DFT results

* calcium and niobium co-doped o-HfO₂ (Pbcn), dopant contents 3.12% Ca and 6.25% Nb of cation sites, stress-free, one quasi-random Hf29Nb2CaO64 cell: PBEsol (remark: not checked against measurements) pseudocubic lattice parameter, shortest axis 4.904 Å, intermediate pseudocubic lattice parameter 5.200 Å, largest pseudocubic lattice parameter 5.724 Å